At the r2SCAN meta-GGA level, KNi10Si5 in P4/m shows a total magnetic moment per atom of 0.00 μB per atom.